Simulation summary

crystal; symmetry; system; functional; result
Sb2InGaS6; R3; -; DFT-PBEsol; volume 22.9 Å³/atom
Pd4S; P-421c; +2.4% uniaxial strain along [100]; DFT-r2SCAN; lowest optical phonon at the zone centre (negative if imaginary) 55.70 cm⁻¹
monoclinic Cd2Si2PSbAs2; C2; -; HISS+SOC; "hole mass (harmonic mean over directions) 0.190 m_e; highest zone-centre vibration of the computed cell 476.9 cm⁻¹; energy of mixing from Cd2Si2PAs3 and Cd2Si2PSb3 in the C2 structure 9.910 meV/atom"
HfZrS4; C2/m; -1.5% uniaxial strain along [010]; PBEsol on HSE06 bands + SOC; "electron mobility at 300 K (mean over directions) 54.15 cm²/(V s); electron mobility at 300 K (along the stress) 82.36 cm²/(V s); electron mobility at 300 K (across the stress, on average) 40.04 cm²/(V s); hole mobility at 300 K (mean over directions) 29.89 cm²/(V s); hole mobility at 300 K (along the stress) 40.26 cm²/(V s); hole mobility at 300 K (across the stress, on average) 24.70 cm²/(V s)"